First-principles data

* Ta2MoPd [P4/mmm]: EAM (force field) (remark: without LO-TO splitting) top zone-centre optical mode 176 cm-1